Simulation summary

* diffusion of the N self-interstitial along the (11-22) twin boundary in WC-type TaN: PBEsol (remark: not checked against measurements) energy change on moving the defect from bulk TaN to the boundary (negative if energetically favourable) -5.30 eV
* indium zinc oxide (amorphous, 5 In per 1 Zn), O atom (bonded to 3 In; 2.24 Å from the defect) at an O vacancy holding two H (charge +2; as one H on metal and a hydroxyl; the missing O was bonded to 4 In and 1 Zn; nearest metals Zn at 2.0 Å, In at 2.3 Å, In at 2.6 Å, In at 2.7 Å and In at 2.8 Å): r2SCAN (remark: such values missed their lab check; a learned potential made the glass) ¹⁷O quadrupole coupling constant (C_Q) 2.78 MHz, ηQ 0.61
* 4H-carborundum (space group P6₃mc), vacancy-assisted diffusion of substitutional Te on Si sites, path: the lowest for long-range travel within one plane, charge +1: r2SCAN (remark: not checked against measurements) migration barrier 5.64 eV
* TiN (100), bare, reaction Ru(dmbd)(CO)3 → Ru(dmbd)(CO)2* + CO* (Ru(dmbd)(CO)3 = tricarbonyl(2,3-dimethylbutadiene)ruthenium) at a full inhibitor layer of ethanol (bound by EtOH → C2H5O* + ½ H2; 6.7 per nm²), less one molecule per cell,, slab cell with a surface area of 1.78 nm²: r²SCAN+rVV10 (remark: not checked against measurements) transition-state energy relative to the separated reactants 1.17 eV, increase in TS energy caused by the inhibitor, relative to the uninhibited surface, each at its best site 2.16 eV, reaction energy to the adsorbed products, relative to the separated reactants 0.27 eV